| Formula | Symmetry | Method | Remark | Energy relative to the composition-weighted average of Ca4PS2Cl and Zn4PS2Cl in their I4/mmm forms [meV/atom] |
|---|---|---|---|---|
| Ca3ZnPS2Cl | Immm, no. 71 | SevenNet-0 (machine-learned potential) | doubtful: the cell and its end members may not have kept one structure | 12.76 |
| Ca2Zn2PS2Cl | Imm2 | SevenNet-0 (machine-learned potential) | doubtful: the cell and its end members may not have kept one structure | -2.444 |